Formula, Case, Functional, Remark, Result
one H₂ molecule on suspended single-layer h-BN with a tetravacancy (one N plus its three neighbors) whose 6 edge atoms are substituted with O, -, r2SCAN+rVV10, r2SCAN+rVV10 missed its lab check on the few such cases measured, E_TS − E_sheet − E_gas for permeation 0.235 eV; physisorption energy E_phys (negative if exothermic) -0.072 eV; energy difference between the permeation transition state and the physisorbed state 0.31 eV
low-density amorphous InGaZnO₄ (4.75 g/cm³), "O atom (bonded to 1 In and 2 Ga; 3.86 Å from the defect) at interstitial H (charge +1; as a hydroxyl; nearest metals Ga at 2.5 Å, Ga at 2.5 Å, Zn at 2.6 Å, In at 2.9 Å and In at 3.2 Å)", HSE06 on r2SCAN geometries, such values missed their lab check; a learned potential made the glass; the structure isn't a minimum in HSE06, C_Q (e²qQ/h) of ¹⁷O 5.58 MHz